Calculated properties

TASK on r²SCAN geometries gives MgZnO2 (space group 26, Pmc2₁) with an Hf concentration of 6.6×10²⁰ cm⁻³ on Mg sites (3.12% of them) (neutral dopants arranged periodically in an ordered alloy, fixed undoped r2SCAN cell, without spin-orbit interaction) (remark: not checked against measurements) an rms electron–impurity matrix element times supercell volume at momentum transfer 0.56 Å⁻¹, 0.78 eV from the band edge of 130 eV Å³.
r2SCAN gives α-Ga2O3 (R-3c) with H on 2.08% of the O sites (1.3×10²¹ cm⁻³) (periodic array of neutral dopants, at the undoped r2SCAN lattice, no spin-orbit coupling) (remark: not checked against measurements) an rms electron–impurity matrix element times supercell volume at momentum transfer 0.70 Å⁻¹, 1.31 eV from the band edge of 150 eV Å³.
LAK on r²SCAN geometries gives Pb-doped 4H-SiC (P6₃mc, 3.0×10²¹ cm⁻³, 6.25% of Si sites substituted) (neutral dopant in a periodic supercell, hexagonal site with 4 C neighbors, undoped r2SCAN lattice parameters, 3m site symmetry, without SOC) (remark: not checked against measurements; another form is close in energy, and other methods may prefer it) an rms electron–impurity matrix element times supercell volume at momentum transfer 1.18 Å⁻¹, 0.00 eV from the band edge of 34 eV Å³.
TASK on r²SCAN geometries predicts that InGaZnO4:Ge (R3m) at a doping concentration of 4.9×10²⁰ cm⁻³ (4% of Zn replaced) (crystalline, Ga and Zn in distinct layers, ordered neutral dopants, lattice constants fixed at pristine r2SCAN values, SOC neglected) (remark: not checked against measurements) has an rms electron–impurity matrix element times supercell volume at momentum transfer 0.50 Å⁻¹, 0.80 eV from the band edge of 130 eV Å³.